- CoBe₃ in Fm3̄m, no. 225: DFT (r2SCAN) rigidity modulus 93 GPa, E 233 GPa